the reaction MoCpCl* → MoCl* + (Cp)* on Mo(110) by rev-vdW-DF2 → Mo–C distance in the transition state, breaking bond 3.44 Å, TS imaginary mode frequency with a frozen slab (absolute value) 102 1/cm, Q_ads^TS (Bader, net) -1.37 e, zero-point energy contribution to the forward activation barrier 0.02 eV